Simulation summary

rhombohedral CaMgO$_6$Ti$_2$ (space group R3) was studied in DFT-r2SCAN, where its electron effective mass m* equals 5.70 m₀.

monoclinic ordered NbIrSn$_{0.5}$Ge$_{0.5}$ (space group Pm) was studied in DFT-r2SCAN, where its electron effective mass m* equals 0.29 m₀.

triclinic B$_2$Br$_2$H$_6$ (space group P$\bar{1}$) was studied in r²SCAN+rVV10, where its electron effective mass m* equals 1.80 m₀.

Within r²SCAN+rVV10, monoclinic K$_2$Zr(C$_2$O$_4$)$_3$·2H$_2$O (space group C2/c) is found to have an electron effective mass m* of 4.80 m₀.

triclinic C$_{17}$H$_{13}$F$_4$NO (space group P$\bar{1}$) was studied in r²SCAN+rVV10, where its electron effective mass m* equals 22.00 m₀.

Within r²SCAN+rVV10, triclinic C$_{21}$H$_{14}$BrNO (space group P$\bar{1}$) is found to have an electron effective mass m* of 5.60 m₀.

tetragonal Mg$_2$O$_4$Sn (space group P4$_1$22) was studied in DFT-r2SCAN, where its electron effective mass m* equals 0.35 m₀.

Within r²SCAN+rVV10, NaOH·H2O (space group Pbca) is found to have an electron effective mass m* of 0.50 m₀.

trigonal K$_3$Nb$_2$O$_9$U (space group P$\bar{3}$m1) was studied in r²SCAN+U, where its electron effective mass m* equals 1.20 m₀.

Na2AgAsSe4 (space group I-4) was studied in r²SCAN+rVV10, where its electron effective mass m* equals 1.50 m₀.

Within r²SCAN+U, rhombohedral O$_{10}$Th$_4$U (space group R$\bar{3}$m) is found to have an electron effective mass m* of 5.50 m₀.

Within DFT-r2SCAN, monoclinic BiO$_6$RuSr$_2$ (space group C2/m) is found to have an electron effective mass m* of 0.73 m₀.

Within DFT-r2SCAN, CsRb(N3)2 (space group I422) is found to have an electron effective mass m* of 1.20 m₀.

monoclinic BaMo$_4$O$_{16}$Y$_2$ (space group C2/c) was studied in DFT-r2SCAN, where its electron effective mass m* equals 15.00 m₀.

Within r²SCAN+rVV10, triclinic C$_7$H$_9$LiO$_9$S (space group P$\bar{1}$) is found to have an electron effective mass m* of 9.40 m₀.

monoclinic Ag$_3$Ce$_2$NaS$_6$ (space group C2/m) was studied in DFT-r2SCAN, where its electron effective mass m* equals 43.00 m₀.